Q: What does SevenNet-l3i5 (machine-learned potential) give for CdBeZn2O4 (I-42m)?
A: The elastic constant C44 is 73.74 GPa, the Poisson's ratio (Hill average) is 0.345, the longitudinal speed of sound in a polycrystal is 5.912 km/s, the transverse speed of sound in a polycrystal is 2.877 km/s and the elastic Debye temperature is 425.4 K.

Q: What does PET-OMAD-S (machine-learned potential) give for magnesium cadmium zinc telluride (Mg₂CdZn₂Te₅) (I4̄m2)?
A: The elastic constant C44 is 20.37 GPa, the Poisson's ratio (Hill average) is 0.328, the longitudinal speed of sound in a polycrystal is 3.513 km/s, the transverse speed of sound in a polycrystal is 1.778 km/s and the elastic Debye temperature is 188.3 K.

Q: What does PBEsol give for the Sc-Zr-Mn compound ScZrMn₄ (F4̄3m)?
A: The elastic constant C44 is 27.45 GPa, the largest spin moment on one atom is 0.529 μB, the Poisson's ratio (Hill average) is 0.425, the longitudinal speed of sound in a polycrystal is 5.688 km/s, the transverse speed of sound in a polycrystal is 2.055 km/s and the elastic Debye temperature is 291.3 K.

Q: What does EAM (force field) give for the Ta-Pd-Cu compound TaPdCu (P6̄m2)?
A: The elastic constant C44 is 24.46 GPa, the Poisson's ratio (Hill average) is 0.381, the longitudinal speed of sound in a polycrystal is 4.090 km/s, the transverse speed of sound in a polycrystal is 1.792 km/s and the elastic Debye temperature is 242.4 K.

Q: What does MACE-MPA-0+D3(BJ) (machine-learned potential) give for CaH2CdO2Cl2 (P3m1)?
A: The elastic constant C44 is 8.09 GPa, the Poisson's ratio (Hill average) is 0.342, the longitudinal speed of sound in a polycrystal is 4.069 km/s, the transverse speed of sound in a polycrystal is 1.993 km/s and the elastic Debye temperature is 267.1 K.

Q: What does HSE06 give for barium cadmium hydride (Ba₂CdH₆) (Fm3̄m)?
A: The elastic constant C44 is 25.16 GPa, the Poisson's ratio (Hill average) is 0.212, the longitudinal speed of sound in a polycrystal is 3.826 km/s, the transverse speed of sound in a polycrystal is 2.314 km/s and the elastic Debye temperature is 308.0 K.

Task: estimate the GFN1-xTB (tight binding) result for Bi3InSe3Te3 (R3m).
Answer: elastic constant C44 8.76 GPa and Poisson's ratio (Hill average) 0.354

Task: estimate the HSE06 result for the Sc-Ir-Zn compound Sc₃Ir₂Zn (P4/mmm).
Answer: elastic constant C44 96.63 GPa, Poisson's ratio (Hill average) 0.235, longitudinal speed of sound in a polycrystal 5.077 km/s, transverse speed of sound in a polycrystal 2.986 km/s and elastic Debye temperature 381.6 K